Computed values

We ran PBEsol on the band of the Si-O stretch of OH bonded to Hf and Si (one mode per cell) at the reacting site after the step O-HfI3* + H2S → O-HfI2(SH)* + HI (earlier: HfI4 binds at O-H and loses I as HI) on (101)-oriented alpha-cristobalite SiO2 with 4.9 Q3 Si-OH surface sites per nm² (1.6 nm² supercell) (remark: the product may have lower forms) and found that its mean length of the stretching bonds is 1.689 Å.